DFT results

Compound  Symmetry  Method  Result
Mn2MoS2Se4  P3m1  rVV10  density of states within about 0.2 eV of the Fermi level 0.456 states/eV per atom; spin polarisation near the Fermi level 66.97 %; largest spin moment on one atom 1.284 μB
Co8W2NbTa  P3m1  MS1  density of states within about 0.4 eV of the Fermi level 1.293 states/eV per atom